With DFT-r2SCAN, we obtain for Au11SrGe(110) (C2/m, #12) (slab: large) an adsorption energy of COOH calculated with the r²SCAN functional of -1.26 eV, an adsorption energy of HCOO calculated with the r²SCAN functional of -1.53 eV and a r2SCAN adsorption energy difference (COOH minus HCOO) of 0.268 eV.